Simulation summary

Q: What does rev-vdW-DF2 give for CH$_{3}$CC/Ni$_{2}$Al$_{3}$(10-11) (Al-terminated) (remark: this method missed its lab check)?
A: The formation energy (against CH4(g) and H2(g)) is 3.07 eV.

Q: What does r2SCAN+rVV10 give for an O vacancy near the interface of amorphous HfO2 on monolayer WS2 (3.0 Å into the amorphous HfO2 from interface 2, at a site bonded to 4 Hf, Fermi level at the VBM of monolayer WS2, against O2 molecules) (remark: one site in one model; not checked against measurements)?
A: The formation energy (charge +1) is 4.61 eV and the formation energy (charge 0) is 6.72 eV.

Task: estimate the RPBE//rev-vdW-DF2 result for CH2CCHCC adsorbed on Al/Cu-terminated η2-CuAl(001) (axes b < c < a) (remark: the same calculation in rev-vdW-DF2 missed its lab check).
Answer: formation energy (against CH4(g) and H2(g)) 8.01 eV

Q: What does RPBE//rev-vdW-DF2 give for SiH$_{3}$SiH$_{2}$SiH$_{2}$ adsorbed on the CH$_{3}$CH(CH$_{3}$)O-precovered, Si-terminated C54-TiSi$_{2}$(111) surface (4.4 CH$_{3}$CH(CH$_{3}$)O/nm²) (1.36 nm² cell) (remark: the same calculation in rev-vdW-DF2 missed its lab check on clean surfaces; the surface itself rearranges; the layer rearranges into a higher form than its reference, and a lower one may exist; the layer has a lower arrangement that the search missed; the search may have missed a lower arrangement of the layer)?
A: The formation energy (against SiH4(g) and H2(g)) is 2.22 eV and the change in adsorption energy from the clean surface (positive if weaker) is 1.79 eV.

Q: What does RPBE//rev-vdW-DF2 give for cyclo[CH$_{2}$CH$_{2}$CHCHCH] on the Al/Cu-terminated θ-CuAl$_{2}$(101) surface (remark: the same calculation in rev-vdW-DF2 missed its lab check)?
A: The formation energy (against CH4(g) and H2(g)) is 6.15 eV.

Task: estimate the optB88-vdW//rev-vdW-DF2 result for SiCl/Si-terminated Mo$_{3}$Si(110) with an O precoverage of 11.8 nm⁻² (1.35 nm² cell) (remark: the same calculation in rev-vdW-DF2 missed its lab check on clean surfaces; the surface itself rearranges; the layer rearranges into a higher form than its reference, and a lower one may exist; an adsorbed state may be short-lived; the layer has a lower arrangement that the search missed).
Answer: formation energy (against SiH4(g), HCl(g) and H2(g)) -0.55 eV

Q: What does HISS give for interstitial H near the interface of Si3N4 on Si(111) (0.8 Å into the amorphous Si3N4 from interface 2, bonded to 1 N at charge +1, bonded to 1 Si at charge -1, Fermi level at the VBM of Si, against H2 molecules) (remark: one site in one model; not checked against measurements)?
A: The formation energy (charge +1) is -0.28 eV and the formation energy (charge -1) is 1.53 eV.

Task: estimate the HISS result for an O vacancy near the interface of orthorhombic HfO$_{2}$(100) on amorphous Al$_{2}$O$_{3}$ (3.9 Å into the amorphous Al2O3 from interface 2, at a site bonded to 3 Al, Fermi level at the VBM of orthorhombic HfO2, against O2 molecules) (remark: one site in one model; a nearby site is lower; a lower state of another sort isn't counted; includes a wider rearrangement of the stack; not converged with the cell's size; a lower structure may be missing; not checked against measurements).
Answer: formation energy (charge +2) -2.73 eV

Task: estimate the r2SCAN meta-GGA result for oxygen vacancy in amorphous mixed In–Ge oxide, metal ratio In:Ge = 5:1 (mean over sites, Fermi level at the conduction band minimum, against ½O2) (remark: a learned potential made the glass; not checked against measurements; some of its traps are shallow in r2SCAN, and may ionise in a larger cell; at some sites another trap is over 1 eV lower).
Answer: formation energy (charge 0) 3.24 eV

Q: What does HSE06 hybrid DFT give for oxygen vacancy in amorphous mixed In–Sn oxide, metal ratio In:Sn = 1:1 (mean over 5 sites with 2 In + 1 Sn around the O site, Fermi level at the conduction band minimum, against ½O2) (remark: a learned potential made the glass; not checked against measurements; some of its traps are shallow in r2SCAN, and may ionise in a larger cell)?
A: The formation energy (charge 0) is 2.73 eV.

Q: What does optB88-vdW//rev-vdW-DF2 give for the Hf(CH$_{3}$NCH$_{2}$) adsorbate on the Si termination of HfSi(210) (axis convention b < c < a) (remark: the same calculation in rev-vdW-DF2 missed its lab check)?
A: The formation energy (against Hf(s), CH4(g), NH3(g) and H2(g)) is 1.79 eV.

Q: What does r2SCAN meta-GGA give for As on Ga's site near the interface of pseudomorphic In0.5Ga0.5As on InP(001) (2.3 Å into the In0.5Ga0.5As from interface 1, at a site bonded to 4 As, Fermi level at the VBM of In0.5Ga0.5As, against grey As and α-Ga) (remark: one site in one model; not checked against measurements)?
A: The formation energy (charge +2) is 2.03 eV, the formation energy (charge +1) is 1.96 eV and the formation energy (charge 0) is 2.20 eV.